First-principles data

gallium(III) nitride (GaN) [No. 186], Cu replacing Ga at an edge-type threading dislocation with an a-type Burgers vector, Burgers vector 1/3⟨11-20⟩, line along [0001], glide plane (1-100), core structure: 5/7 ring, one defect per 10.4 Å of line | r²SCAN | nearest-neighbor distance of Cu in bulk, q = -1: 1.96 angstrom | Lowdin charge of Cu, bulk defect in charge state -1: 1.23 e | Hirshfeld magnetic moment of Cu in the bulk in charge state -1: 0.62 Bohr magnetons